{"compound": "KSbTe2", "space_group": "No. 160", "method": "PET-OMat-S (machine-learned potential)", "second-order elastic constant C44 [GPa]": 12.97, "Voigt-Reuss-Hill Poisson ratio ν_VRH": 0.291, "aggregate compressional wave velocity VP [km/s]": 2.971, "transverse sound velocity vt of the polycrystalline aggregate [km/s]": 1.613, "elastic Debye temperature θD [K]": 161.1}
{"compound": "Nb4Ru4CN3", "space_group": "No. 25", "method": "DFT-r2SCAN", "density of states N(E) averaged over approximately EF ± 0.4 eV [states/eV per atom]": 0.595, "relative energy E_rel (reference: I4mm ordering) [meV atom⁻¹]": -3.448}
{"compound": "Co2Ni9As", "space_group": "P4/mmm", "system": "-2.4% biaxial strain in the (001) plane", "method": "v2-sregTM", "density of states N(E) averaged over approximately EF ± 0.4 eV [states/eV per atom]": 1.036, "spin polarisation of the electronic states near the Fermi level [%]": -59.82, "maximum local spin moment [Bohr magnetons]": 1.866}
{"compound": "KNiO6I", "space_group": "No. 149", "method": "DFT-HSE06", "theoretical minimum direct band gap [eV]": 3.262}
{"compound": "FeMnPtAu5", "space_group": "Pmm2", "method": "rev-vdW-DF2", "remark": "doubtful: it includes the strain energy of another functional's geometry", "formation energy [eV per atom]": 0.1}
{"compound": "CsInCdCl6", "space_group": "No. 149", "method": "DFT (LDA)", "electron effective mass m* [m_e]": 0.70}
{"compound": "Ti5Ag3Ga2", "space_group": "No. 156", "method": "DFT-r2SCAN", "density of states N(E) averaged over approximately EF ± 0.2 eV [states/eV per atom]": 0.581, "spin polarisation of the electronic states near the Fermi level [%]": -5.15, "maximum local spin moment [Bohr magnetons]": 0.595}
{"compound": "Mn4GeC2As", "space_group": "No. 187", "method": "vdW-DF2", "density of states N(E) averaged over approximately EF ± 0.2 eV [states/eV per atom]": 0.607, "spin polarisation of the electronic states near the Fermi level [%]": -36.97, "maximum local spin moment [Bohr magnetons]": 2.003}